[DFT (PBEsol)] Hf5CN4 (I4/m): density of states within about 0.4 eV of the Fermi level = 0.270 states/eV per atom